Relaxed structures from a DFT study of these cases:
- tricarbonyl(trimethylenemethane)ruthenium adsorbed on a full inhibitor layer of 1-octanethiol (bound by OctSH → C8H17S* + ½ H2; 5.7 per nm²) on bare Ru(0001)
- the reaction Ru(tmm)(CO)3 → Ru(tmm)(CO)2* + CO* (Ru(tmm)(CO)3 = tricarbonyl(trimethylenemethane)ruthenium) at a full inhibitor layer of 1-octanethiol (bound by OctSH → C8H17S* + ½ H2; 5.7 per nm²) on bare Ru(0001)
- the reaction [C8H17S]* + Ru(tmm)(CO)3 → [C8H17S]Ru(tmm)(CO)2* + CO (Ru(tmm)(CO)3 = tricarbonyl(trimethylenemethane)ruthenium) at a full inhibitor layer of 1-octanethiol (bound by OctSH → C8H17S* + ½ H2; 5.7 per nm²) on bare Ru(0001)
- the reaction Ru(tmm)(CO)3 → C7H5O3Ru* + H* (by C-H scission; Ru(tmm)(CO)3 = tricarbonyl(trimethylenemethane)ruthenium) at a full inhibitor layer of 1-octanethiol (bound by OctSH → C8H17S* + ½ H2; 5.7 per nm²) on bare Ru(0001)
- tricarbonyl(trimethylenemethane)ruthenium adsorbed on a full inhibitor layer of 1-octanethiol (bound by OctSH → C8H17S* + ½ H2; 5.7 per nm²), less one molecule per cell, on bare Ru(0001)
- the reaction Ru(tmm)(CO)3 → Ru(tmm)(CO)2* + CO* (Ru(tmm)(CO)3 = tricarbonyl(trimethylenemethane)ruthenium) at a full inhibitor layer of 1-octanethiol (bound by OctSH → C8H17S* + ½ H2; 5.7 per nm²), less one molecule per cell, on bare Ru(0001)
- the reaction [C8H17S]* + Ru(tmm)(CO)3 → [C8H17S]Ru(tmm)(CO)2* + CO (Ru(tmm)(CO)3 = tricarbonyl(trimethylenemethane)ruthenium) at a full inhibitor layer of 1-octanethiol (bound by OctSH → C8H17S* + ½ H2; 5.7 per nm²), less one molecule per cell, on bare Ru(0001)
- the reaction Ru(tmm)(CO)3 → C7H5O3Ru* + H* (by C-H scission; Ru(tmm)(CO)3 = tricarbonyl(trimethylenemethane)ruthenium) at a full inhibitor layer of 1-octanethiol (bound by OctSH → C8H17S* + ½ H2; 5.7 per nm²), less one molecule per cell, on bare Ru(0001)

They can include metastable forms and reference structures, such as a clean host or a free molecule. Learned potentials proposed many of the starting structures, and made any amorphous part.

A slab (C79H159O3Ru101S9), relaxed in r2SCAN+rVV10 with the first 50 atoms held:
351
Lattice="13.485 0 0 -6.7425 11.6784 0 0 0 37.5" pbc="T T F"
Ru 0 1.557 6
Ru 2.697 1.557 6
Ru 5.394 1.557 6
Ru 8.091 1.557 6
Ru 10.788 1.557 6
Ru -1.349 3.893 6
Ru 1.348 3.893 6
Ru 4.045 3.893 6
Ru 6.742 3.893 6
Ru 9.439 3.893 6
Ru -2.697 6.229 6
Ru 0 6.229 6
Ru 2.697 6.229 6
Ru 5.394 6.229 6
Ru 8.091 6.229 6
Ru -4.046 8.564 6
Ru -1.349 8.564 6
Ru 1.348 8.564 6
Ru 4.045 8.564 6
Ru 6.742 8.564 6
Ru -5.394 10.9 6
Ru -2.697 10.9 6
Ru 0 10.9 6
Ru 2.697 10.9 6
Ru 5.394 10.9 6
Ru 1.348 0.779 8.126
Ru 4.045 0.779 8.126
Ru 6.742 0.779 8.126
Ru 9.439 0.779 8.126
Ru 12.136 0.779 8.126
Ru 0 3.114 8.126
Ru 2.697 3.114 8.126
Ru 5.394 3.114 8.126
Ru 8.091 3.114 8.126
Ru 10.788 3.114 8.126
Ru -1.349 5.45 8.126
Ru 1.348 5.45 8.126
Ru 4.045 5.45 8.126
Ru 6.742 5.45 8.126
Ru 9.439 5.45 8.126
Ru -2.697 7.786 8.126
Ru 0 7.786 8.126
Ru 2.697 7.786 8.126
Ru 5.394 7.786 8.126
Ru 8.091 7.786 8.126
Ru -4.046 10.121 8.126
Ru -1.349 10.121 8.126
Ru 1.348 10.121 8.126
Ru 4.045 10.121 8.126
Ru 6.742 10.121 8.126
Ru 0.003 1.539 10.248
Ru 2.699 1.559 10.236
Ru 5.396 1.551 10.242
Ru 8.09 1.56 10.232
Ru -1.352 3.9 10.241
Ru 4.049 3.904 10.23
Ru 9.44 3.892 10.23
Ru -2.688 6.228 10.242
Ru 0.005 6.235 10.225
Ru 2.688 6.236 10.238
Ru 8.099 6.228 10.241
Ru 4.041 8.569 10.242
Ru -5.395 10.89 10.246
Ru -0.011 10.901 10.235
Ru 5.39 10.898 10.228
Ru 10.789 1.554 10.254
Ru 1.356 3.905 10.252
Ru 6.76 3.894 10.253
Ru 5.393 6.239 10.257
Ru 1.337 8.544 10.282
Ru -4.044 8.573 10.261
Ru -1.331 8.56 10.283
Ru 6.741 8.564 10.261
Ru -2.709 10.895 10.257
Ru 2.703 10.9 10.265
Ru 1.392 0.797 12.318
Ru 4.085 0.766 12.313
Ru 6.75 0.798 12.295
Ru 9.45 0.761 12.323
Ru 12.127 0.808 12.305
Ru 0.004 3.084 12.294
Ru 2.703 3.147 12.294
Ru 5.385 3.128 12.292
Ru 8.115 3.128 12.316
Ru 10.8 3.119 12.309
Ru -1.345 5.444 12.297
Ru 1.403 5.442 12.323
Ru 4.078 5.418 12.297
Ru 6.729 5.474 12.318
Ru 9.451 5.463 12.284
Ru 8.097 7.737 12.322
Ru -2.712 7.755 12.328
Ru 2.747 7.792 12.325
Ru 5.409 7.796 12.326
Ru -1.336 10.137 12.303
Ru 1.347 10.135 12.297
Ru 4.06 10.147 12.328
Ru 6.77 10.141 12.31
Ru -4.065 10.102 12.353
Ru -0.017 7.822 12.6
S 8.028 1.577 14.046
S 2.74 1.67 14.026
S 0 5.988 14.035
S 12.106 2.353 14.123
S 5.437 4.665 14.118
S 3.955 8.669 14.101
S 9.418 6.914 14.16
S -0.189 9.534 14.18
S -5.517 10.417 14.276
H 10.08 4.887 15.311
H 8.324 5.117 15.334
H 4.125 6.215 15.414
H 7.522 8.266 15.371
H 12.744 0.496 15.502
H 10.991 0.78 15.543
C 9.285 5.61 15.509
H -1.971 8.612 15.514
H 2.332 9.701 15.512
C 11.97 1.261 15.62
C 4.506 5.214 15.628
H -1.91 10.372 15.598
H 6.61 0.585 15.689
C 7.231 1.485 15.709
H 6.572 2.358 15.738
H 3.657 4.527 15.701
C 3.025 8.877 15.697
C 7.437 9.315 15.662
C -1.304 9.464 15.67
C 2.173 1.804 15.77
H 1.693 2.784 15.825
H -1.172 4.895 15.759
C -0.563 5.804 15.782
H 2.439 7.959 15.797
H 6.376 9.549 15.78
H 1.413 1.025 15.88
H -1.225 6.657 15.949
H 4.067 2.376 16.637
H 3.727 0.652 16.702
H 1.104 4.799 16.699
H 8.832 0.555 16.796
C 3.269 1.643 16.805
H 8.91 2.314 16.766
H -0.412 2.635 16.842
C 0.509 5.708 16.849
H 6.165 5.959 16.764
H 1.207 6.549 16.775
H 4.442 10.061 16.8
C 8.22 1.466 16.855
C 12.137 2.066 16.892
H 5.922 4.225 16.905
C 5.392 5.185 16.857
C 9.382 6.241 16.88
C 3.899 9.114 16.91
H -4.269 9.202 16.87
C -5.265 9.656 16.92
H 11.329 2.805 16.963
H -3.176 6.823 16.951
H 8.565 6.957 17.006
H 4.658 8.326 16.984
H 0.113 8.504 16.973
C -0.513 9.404 16.958
H 0.182 10.252 16.995
H -5.099 10.741 16.957
H 10.139 4.492 17.902
H 12.929 0.428 18.045
H 8.395 4.686 18.014
C 9.344 5.238 18.031
C 12.147 1.194 18.142
C 4.604 5.382 18.147
H 4.05 6.329 18.107
H 2.343 9.97 18.136
H 6.731 0.733 18.229
H 11.195 0.652 18.219
C 7.494 1.522 18.194
C 2.675 1.809 18.2
H 3.845 4.592 18.228
C -0.154 5.695 18.225
H 2.45 8.227 18.228
H 7.273 8.166 18.177
H -2.073 8.561 18.189
C 3.059 9.139 18.185
C 7.501 9.241 18.199
C -1.403 9.432 18.196
H 6.528 9.745 18.237
H -2.06 10.311 18.156
H 1.857 1.086 18.325
H 6.943 2.469 18.261
H 2.205 2.8 18.269
H -0.879 4.871 18.267
H -0.743 6.615 18.337
H 4.145 0.663 19.287
H 4.461 2.389 19.267
H -0.14 2.522 19.338
H 1.353 4.631 19.345
H 6.214 6.183 19.334
H 8.925 0.419 19.37
C 8.41 1.39 19.403
C 3.658 1.645 19.351
C -1.106 2.003 19.411
H 9.197 2.155 19.353
H 6.084 4.435 19.387
C 5.489 5.359 19.387
C 0.8 5.577 19.406
C 9.513 5.943 19.372
H 1.556 6.372 19.354
H -3.01 6.473 19.375
H -4.23 9.055 19.438
H 11.617 2.79 19.479
H 8.743 6.719 19.464
H 4.624 8.439 19.485
H 0.094 8.599 19.5
C 3.881 9.247 19.462
C -0.599 9.451 19.489
C -5.198 9.569 19.461
H 4.455 10.183 19.453
H 0.036 10.347 19.504
H -4.966 10.644 19.47
H 10.201 4.247 20.514
H 13.103 0.369 20.611
H 8.471 4.53 20.621
C 9.444 5.039 20.594
H 6.842 0.78 20.744
C 12.348 1.165 20.68
C 7.652 1.521 20.716
C 2.962 1.785 20.699
H 7.156 2.501 20.746
H 2.453 2.758 20.737
H 3.98 4.626 20.731
C 4.707 5.448 20.689
C 0.067 5.656 20.74
H 4.112 6.372 20.697
H 7.325 8.127 20.736
H 2.443 8.255 20.716
H -2.064 8.502 20.748
C 3.026 9.186 20.721
C 7.542 9.205 20.737
C -1.459 9.419 20.744
H 6.564 9.702 20.741
H 2.286 9.997 20.701
H -2.178 10.249 20.717
H 11.376 0.659 20.754
H 2.165 1.032 20.769
H -0.7 4.87 20.776
H -0.476 6.609 20.794
H 9.004 0.377 21.943
H 4.399 0.69 21.876
C 3.878 1.656 21.906
C -0.899 1.978 21.946
H 9.34 2.099 21.922
H 4.664 2.423 21.858
H 0.086 2.463 21.891
H 6.188 4.483 21.917
H 1.512 4.57 21.908
C 5.588 5.404 21.929
C 9.652 5.81 21.891
H 6.31 6.232 21.897
H -2.844 6.288 21.871
H 1.752 6.303 21.915
H 8.922 6.628 21.944
C 8.524 1.365 21.954
H 11.85 2.792 21.996
C 0.976 5.527 21.953
H 4.585 8.466 22.02
H 0.084 8.674 22.05
H -4.213 9.073 22.016
C 3.833 9.266 22.009
C -0.644 9.495 22.029
C -5.192 9.568 22.01
H 4.399 10.207 22.027
H -0.048 10.419 22.024
H -4.982 10.647 22.01
H 10.257 4.133 23.093
C 9.534 4.956 23.145
H 13.226 0.323 23.155
C 12.501 1.145 23.218
C 7.74 1.533 23.249
C 3.123 1.785 23.223
H 7.258 2.518 23.248
H 2.59 2.745 23.23
H 8.542 4.491 23.171
C 4.797 5.471 23.228
H 4.181 6.379 23.226
H 2.4 8.236 23.234
H 6.534 9.662 23.237
H 2.225 9.974 23.247
H 11.511 0.675 23.269
H 6.921 0.804 23.27
H 2.344 1.014 23.265
H 4.09 4.633 23.26
H -0.547 4.846 23.305
C 0.229 5.62 23.278
H -0.3 6.58 23.328
H 7.358 8.122 23.294
H -2.069 8.519 23.309
C 2.972 9.172 23.262
C 7.528 9.206 23.276
C -1.494 9.454 23.292
H -2.238 10.26 23.252
C 4.019 1.685 24.449
H 4.792 2.458 24.431
C 9.763 5.76 24.417
H -2.716 6.188 24.428
H 9.066 0.393 24.533
H 4.524 0.716 24.489
C 8.602 1.383 24.494
C -0.733 1.956 24.481
H 9.407 2.123 24.503
H 0.264 2.405 24.465
H 1.688 4.525 24.45
H 6.287 4.542 24.505
C 1.145 5.474 24.486
C 5.681 5.452 24.466
H 1.891 6.273 24.513
H 6.37 6.3 24.472
H 9.049 6.585 24.486
C -5.244 9.639 24.548
H -5.061 10.718 24.548
H -1.457 2.771 24.574
H 4.51 8.43 24.603
H -4.273 9.146 24.646
C 3.78 9.243 24.551
C -0.67 9.576 24.566
H 4.335 10.184 24.614
H -0.089 10.503 24.569
H 0.034 8.745 24.663
H 9.651 5.146 25.314
H 12.677 1.339 25.378
H 8.017 1.513 25.407
H 3.451 1.798 25.374
H 0.586 5.505 25.421
H 5.093 5.498 25.385
H 3.138 9.175 25.432
H 7.652 9.404 25.438
H -1.303 9.581 25.456
O -1.276 6.876 26.682
O 7.568 6.99 27.007
O -3.482 10.968 27.037
C -2.116 7.389 27.264
C 8.505 7.456 27.469
C -3.481 9.915 27.484
Ru -3.458 8.209 28.35
C -3.361 6.736 30.035
C -2.11 8.799 30.039
H -2.45 6.151 30.053
H -1.17 8.261 30.057
H 9.204 6.188 30.191
C -4.515 8.847 30.22
H -2.049 9.868 30.198
C -3.304 8.112 30.421
H 8.023 8.346 30.378
H -4.509 9.917 30.383

A slab (C79H159O3Ru101S9), relaxed in r2SCAN+rVV10 with the first 50 atoms held:
351
Lattice="13.485 0 0 -6.7425 11.6784 0 0 0 37.5" pbc="T T F"
Ru 0 1.557 6
Ru 2.697 1.557 6
Ru 5.394 1.557 6
Ru 8.091 1.557 6
Ru 10.788 1.557 6
Ru -1.349 3.893 6
Ru 1.348 3.893 6
Ru 4.045 3.893 6
Ru 6.742 3.893 6
Ru 9.439 3.893 6
Ru -2.697 6.229 6
Ru 0 6.229 6
Ru 2.697 6.229 6
Ru 5.394 6.229 6
Ru 8.091 6.229 6
Ru -4.046 8.564 6
Ru -1.349 8.564 6
Ru 1.348 8.564 6
Ru 4.045 8.564 6
Ru 6.742 8.564 6
Ru -5.394 10.9 6
Ru -2.697 10.9 6
Ru 0 10.9 6
Ru 2.697 10.9 6
Ru 5.394 10.9 6
Ru 1.348 0.779 8.126
Ru 4.045 0.779 8.126
Ru 6.742 0.779 8.126
Ru 9.439 0.779 8.126
Ru 12.136 0.779 8.126
Ru 0 3.114 8.126
Ru 2.697 3.114 8.126
Ru 5.394 3.114 8.126
Ru 8.091 3.114 8.126
Ru 10.788 3.114 8.126
Ru -1.349 5.45 8.126
Ru 1.348 5.45 8.126
Ru 4.045 5.45 8.126
Ru 6.742 5.45 8.126
Ru 9.439 5.45 8.126
Ru -2.697 7.786 8.126
Ru 0 7.786 8.126
Ru 2.697 7.786 8.126
Ru 5.394 7.786 8.126
Ru 8.091 7.786 8.126
Ru -4.046 10.121 8.126
Ru -1.349 10.121 8.126
Ru 1.348 10.121 8.126
Ru 4.045 10.121 8.126
Ru 6.742 10.121 8.126
Ru 0.003 1.539 10.248
Ru 2.699 1.559 10.236
Ru 5.396 1.551 10.242
Ru 8.09 1.56 10.232
Ru -1.352 3.9 10.241
Ru 4.048 3.904 10.23
Ru 9.44 3.891 10.23
Ru -2.688 6.227 10.242
Ru 0.005 6.234 10.225
Ru 2.688 6.237 10.238
Ru 8.099 6.228 10.241
Ru 4.04 8.569 10.242
Ru -5.395 10.891 10.246
Ru -0.012 10.901 10.235
Ru 5.39 10.898 10.228
Ru 10.788 1.555 10.254
Ru 1.356 3.905 10.253
Ru 6.76 3.894 10.253
Ru 5.393 6.24 10.256
Ru 1.337 8.543 10.282
Ru -4.045 8.573 10.261
Ru -1.331 8.559 10.283
Ru 6.742 8.564 10.26
Ru -2.709 10.895 10.257
Ru 2.703 10.9 10.266
Ru 1.392 0.798 12.318
Ru 4.084 0.765 12.314
Ru 6.75 0.797 12.295
Ru 9.449 0.762 12.324
Ru 12.127 0.807 12.304
Ru 0.004 3.084 12.295
Ru 2.702 3.147 12.295
Ru 5.384 3.127 12.292
Ru 8.115 3.128 12.318
Ru 10.8 3.118 12.311
Ru -1.346 5.444 12.297
Ru 1.404 5.442 12.324
Ru 4.078 5.419 12.297
Ru 6.729 5.474 12.318
Ru 9.451 5.462 12.283
Ru 8.097 7.736 12.322
Ru -2.712 7.754 12.328
Ru 2.747 7.791 12.325
Ru 5.409 7.797 12.326
Ru -1.337 10.137 12.304
Ru 1.347 10.135 12.298
Ru 4.059 10.147 12.329
Ru 6.77 10.14 12.311
Ru -4.066 10.102 12.353
Ru -0.017 7.822 12.599
S 8.026 1.577 14.047
S 2.742 1.67 14.027
S 0 5.987 14.035
S 12.104 2.342 14.123
S 5.437 4.663 14.115
S 3.954 8.667 14.099
S 9.414 6.911 14.161
S -0.192 9.532 14.18
S -5.515 10.418 14.276
H 10.066 4.876 15.305
H 8.311 5.111 15.322
H 4.123 6.205 15.416
H 7.503 8.266 15.358
H 12.734 0.484 15.499
H 10.983 0.777 15.547
C 9.272 5.601 15.502
H -1.96 8.581 15.508
H 2.327 9.675 15.518
C 11.965 1.253 15.62
C 4.505 5.203 15.626
H -1.916 10.341 15.608
H 6.6 0.588 15.685
C 7.233 1.48 15.711
H 3.657 4.515 15.695
H -1.168 4.868 15.743
C 3.027 8.855 15.697
C 7.436 9.313 15.657
C -1.301 9.439 15.67
C 2.185 1.794 15.775
H 6.584 2.361 15.75
H 1.709 2.776 15.839
C -0.567 5.782 15.779
H 2.449 7.932 15.792
H 6.38 9.562 15.786
H 1.422 1.017 15.884
H -1.236 6.628 15.954
H 4.081 2.36 16.641
H 3.747 0.635 16.684
H 1.103 4.778 16.691
H 8.832 0.526 16.779
C 3.286 1.623 16.803
H 8.921 2.284 16.772
H -0.407 2.623 16.839
C 0.504 5.683 16.847
H 6.161 5.945 16.768
H 1.198 6.528 16.781
H 4.435 10.044 16.806
C 8.226 1.439 16.853
C 12.142 2.053 16.894
H 5.923 4.21 16.899
C 5.39 5.169 16.856
C 9.366 6.224 16.878
C 3.901 9.092 16.91
H -4.267 9.157 16.856
C -5.253 9.632 16.913
H 11.334 2.79 16.977
H -3.195 6.81 16.953
H 8.544 6.934 17.008
H 4.668 8.31 16.976
H 0.123 8.478 16.964
C -0.507 9.374 16.956
H 0.184 10.226 16.996
H -5.064 10.713 16.956
H 10.136 4.475 17.889
H 12.951 0.413 18.029
H 8.389 4.651 17.996
C 9.333 5.212 18.021
C 12.164 1.173 18.137
C 4.6 5.355 18.147
H 4.04 6.298 18.112
H 2.341 9.924 18.147
H 11.216 0.624 18.216
H 6.746 0.691 18.23
C 7.508 1.482 18.197
C 2.698 1.767 18.203
H 3.846 4.56 18.225
C -0.161 5.657 18.222
H 2.464 8.181 18.226
H 7.251 8.155 18.159
H -2.063 8.518 18.182
C 3.065 9.1 18.187
C 7.508 9.223 18.191
C -1.396 9.39 18.195
H 6.548 9.752 18.238
H -2.055 10.267 18.163
H 1.888 1.035 18.326
H 6.956 2.428 18.276
H 2.219 2.753 18.286
H -0.879 4.827 18.259
H -0.757 6.572 18.339
H 4.186 0.626 19.271
C 3.689 1.602 19.348
H 4.483 2.356 19.267
H -0.125 2.5 19.337
H 1.359 4.601 19.332
H 6.202 6.165 19.338
H 8.953 0.376 19.351
C 8.432 1.342 19.398
C -1.085 1.971 19.412
H 9.214 2.112 19.351
H 6.094 4.415 19.376
C 5.488 5.331 19.385
C 0.795 5.54 19.401
C 9.49 5.908 19.368
H 1.542 6.344 19.354
H -3.045 6.459 19.373
H -4.227 8.973 19.424
H 11.631 2.751 19.494
H 8.703 6.666 19.469
H 4.639 8.403 19.479
H 0.102 8.548 19.493
C 3.889 9.206 19.462
C -0.59 9.4 19.488
C -5.179 9.517 19.453
H 4.456 10.146 19.457
H 0.045 10.296 19.508
H -4.914 10.584 19.472
H 10.222 4.22 20.493
H 13.149 0.333 20.589
H 8.485 4.458 20.603
C 9.445 4.991 20.58
H 11.421 0.603 20.749
H 6.884 0.704 20.748
C 12.387 1.121 20.673
C 7.684 1.456 20.718
C 2.999 1.721 20.7
H 2.478 2.687 20.749
H 3.993 4.565 20.726
C 4.706 5.399 20.688
C 0.064 5.6 20.737
H 4.098 6.313 20.704
H 7.304 8.092 20.718
H 2.458 8.199 20.712
H -2.057 8.448 20.742
C 3.039 9.132 20.723
C 7.552 9.163 20.727
C -1.449 9.363 20.744
H 6.588 9.687 20.737
H 2.295 9.94 20.711
H -2.166 10.195 20.723
H 2.211 0.958 20.769
H 7.174 2.428 20.758
H -0.693 4.806 20.77
H -0.49 6.547 20.8
H 9.064 0.324 21.925
H 4.455 0.634 21.863
C 8.568 1.304 21.947
C 3.923 1.595 21.903
C -0.858 1.922 21.945
H 9.372 2.051 21.914
H 0.119 2.421 21.886
H 4.7 2.37 21.855
H 1.527 4.523 21.892
H 6.209 4.451 21.905
C 5.591 5.36 21.927
C 0.979 5.473 21.947
C 9.635 5.755 21.885
H 6.297 6.202 21.9
H -2.877 6.265 21.865
H 1.746 6.259 21.913
H 11.88 2.726 22.011
H 8.878 6.548 21.95
H 4.599 8.403 22.016
H 0.092 8.601 22.042
H -4.207 8.972 22.004
C 3.848 9.205 22.009
C -0.632 9.427 22.027
C -5.171 9.494 22.002
H 4.417 10.145 22.029
H -0.031 10.347 22.026
H -4.931 10.567 22.012
H 13.301 0.264 23.131
H 10.304 4.089 23.066
C 9.551 4.885 23.13
C 12.565 1.075 23.208
C 7.792 1.449 23.25
C 3.173 1.707 23.224
H 2.625 2.658 23.237
H 8.577 4.384 23.155
C 4.802 5.4 23.228
H 4.169 6.296 23.234
H 2.414 8.176 23.233
H 6.556 9.621 23.229
H 11.582 0.59 23.264
H 6.989 0.704 23.274
H 2.407 0.923 23.269
H 7.289 2.424 23.258
H 4.111 4.548 23.254
H -0.528 4.759 23.3
C 0.237 5.545 23.275
H -0.306 6.497 23.335
H 7.344 8.062 23.278
H -2.061 8.452 23.304
C 2.991 9.109 23.264
C 7.54 9.142 23.266
C -1.479 9.383 23.292
H 2.248 9.915 23.256
H -2.217 10.194 23.26
C 4.078 1.618 24.444
H 4.839 2.402 24.423
H 1.722 4.466 24.429
C 9.757 5.682 24.41
H -2.742 6.154 24.415
H 9.155 0.331 24.515
H 4.596 0.656 24.48
C 8.668 1.31 24.487
C -0.669 1.875 24.478
H 9.455 2.069 24.494
H 0.32 2.34 24.458
H 6.318 4.492 24.489
C 1.161 5.403 24.478
C 5.69 5.388 24.463
H 1.892 6.216 24.51
H 6.359 6.252 24.475
H 9.007 6.474 24.497
C -5.224 9.552 24.54
H -5.017 10.626 24.546
H -1.405 2.677 24.589
H 4.53 8.351 24.595
H -4.263 9.036 24.634
C 3.804 9.168 24.55
C -0.65 9.489 24.565
H 4.363 10.106 24.617
H -0.062 10.411 24.574
H 0.049 8.652 24.652
H 9.682 5.054 25.3
H 12.76 1.246 25.369
H 8.088 1.421 25.406
H 3.514 1.721 25.373
H 0.606 5.413 25.415
H 5.105 5.41 25.385
H 3.165 9.098 25.433
H 7.668 9.324 25.429
H -1.281 9.491 25.457
O -1.27 6.759 26.636
O 7.578 6.915 26.997
O -3.439 10.862 27.006
C -2.098 7.275 27.233
C 8.52 7.37 27.46
C -3.444 9.814 27.464
Ru -3.426 8.106 28.329
H -2.423 6.035 30.021
C -3.329 6.628 30.011
H -1.124 8.135 30.02
C -2.059 8.681 30.009
H 9.232 6.087 30.174
C -4.463 8.748 30.21
H -1.988 9.749 30.171
C -3.257 8.003 30.4
H 8.073 8.255 30.377
H -4.447 9.818 30.376
